shorted metal-ferroelectric-metal structure of Pca2_1 Hf0.5Zr0.5O2(001) with Ir(110) as top and bottom electrodes, ferroelectric: ordered alloy, 8 cation layers, single domain, electrodes: FCC Ir strained to the ferroelectric, interfaces: abrupt, polarization reference: cubic fluorite / LDA on r2SCAN+rVV10 geometries (remark: not checked against measurements) / out-of-plane electric field in the film (negative if it opposes the polarization): 0.5 MV/cm
short-circuited TaN(111)/wz-Al0.75Sc0.25N(0001)/TaN(111) heterostructure with each electrode terminated by its Ta plane, 8-cation-layer film, minority cations ordered in zigzag chains, NaCl-type TaN electrodes strained to the film's lattice, monodomain, sharp interfaces / r2SCAN+rVV10 (remark: not checked against measurements; an electrode reconstructed) / out-of-plane electric field in the film (negative if it opposes the polarization): 1.4 MV/cm
shorted metal-ferroelectric-metal structure of Pca2_1 Hf0.5Zr0.5O2(001) with Mo(110) as top and bottom electrodes, t = 8 cation layers, cation-ordered, Mo (bcc) strained to lattice-match the film, abrupt monodomain model, P = 0 for cubic fluorite, upper interface with La on every outermost cation site and 1/2 V_O per site, P up (toward the upper interface) / r2SCAN+rVV10 (remark: not checked against measurements) / out-of-plane electric field in the film (negative if it opposes the polarization): -0.5 MV/cm
tetragonal P4mm BaTiO3(001) ferroelectric capacitor with Pt(001) electrodes under short-circuit boundary conditions, 21 cation planes thick, ending in TiO2, fcc Pt strained to fit the film, abrupt single-domain model / LDA on r2SCAN+rVV10 geometries (remark: not checked against measurements; carriers spilled into the film in r2SCAN+rVV10, so barriers and fields reflect a pinned band edge, not the interface) / out-of-plane electric field in the film (negative if it opposes the polarization): -1.2 MV/cm
tetragonal P4mm PbTiO3(001) ferroelectric capacitor with Pt(001) electrodes under short-circuit boundary conditions, 17 cation planes thick, ending in PbO, fcc Pt strained to fit the film, single domain, with Ba in place of all the outermost cations at its top interface, polarized away from the top interface / RPBE on r2SCAN+rVV10 geometries (remark: not checked against measurements; an interface reacted) / out-of-plane electric field in the film (negative if it opposes the polarization): -1.7 MV/cm
tetragonal P4mm BaTiO3(001) ferroelectric capacitor with Au(001) electrodes under short-circuit boundary conditions, 16 cation planes thick, ending in TiO2 below and BaO above, fcc Au strained to fit the film, abrupt single-domain model, polarized toward the top interface / PBEsol on r2SCAN+rVV10 geometries (remark: not checked against measurements; sensitive to the k-mesh; a band edge is near the Fermi level in r2SCAN+rVV10, so carriers may spill into the film) / out-of-plane electric field in the film (negative if it opposes the polarization): 0.5 MV/cm
Ni(111)/w-Al0.75Sc0.25N(0001)/Ni(111) capacitor in short circuit, single-domain ordered-alloy slab with 8 cation planes, minority cations forming zigzag chains, fcc nickel strained to fit the slab, atomically abrupt interfaces / LDA on r2SCAN+rVV10 geometries (remark: not checked against measurements) / out-of-plane electric field in the film (negative if it opposes the polarization): 1.5 MV/cm
shorted metal-ferroelectric-metal structure of Pca2_1 Hf0.5Zr0.5O2(001) with W(110) as top and bottom electrodes, 8 cation planes thick, ordered alloy, bcc W strained to fit the film, abrupt single-domain model, polarization counted from cubic fluorite, with 1 O removed for each outermost cation at its top interface, polarized away from the top interface / RPBE on r2SCAN+rVV10 geometries (remark: not checked against measurements) / out-of-plane electric field in the film (negative if it opposes the polarization): 2.1 MV/cm
shorted metal-ferroelectric-metal structure of Pca2_1 ZrO2(001) with Mo(110) as top and bottom electrodes, 6-cation-layer film, bcc-Mo strained to the film lattice, abrupt monodomain model, polarization referenced to the cubic fluorite phase / LDA on r2SCAN+rVV10 geometries (remark: not checked against measurements; the film is so thin that its interfaces distort its middle) / out-of-plane electric field in the film (negative if it opposes the polarization): -0.8 MV/cm
Al(111)/w-Al0.67Sc0.33N(0001)/Al(111) capacitor in short circuit, 8 cation planes thick, ordered alloy with zigzag chains of the rarer cation, fcc Al strained to fit the film, abrupt single-domain model, with 1/3 N added for each outermost cation at its top interface, polarized toward the top interface / RPBE on r2SCAN+rVV10 geometries (remark: not checked against measurements; an electrode reconstructed) / out-of-plane electric field in the film (negative if it opposes the polarization): 0.0 MV/cm
a shorted capacitor of polar (Pca21) HfO2 (001) between Ti-ended TiN(111) electrodes, 8 cation planes thick, rock-salt TiN strained to fit the film, abrupt single-domain model, polarization counted from cubic fluorite / LDA on r2SCAN+rVV10 geometries (remark: not checked against measurements) / out-of-plane electric field in the film (negative if it opposes the polarization): 0.1 MV/cm
shorted MIM capacitor with a wurtzite AlN(0001) layer and SrRuO3(001) electrodes (RuO2 termination), 8 cation planes thick, cubic perovskite SrRuO3 strained to fit the film, single domain / TASK on r2SCAN+rVV10 geometries (remark: not checked against measurements; an electrode reconstructed; an interface reacted; sensitive to spin) / out-of-plane electric field in the film (negative if it opposes the polarization): -5.3 MV/cm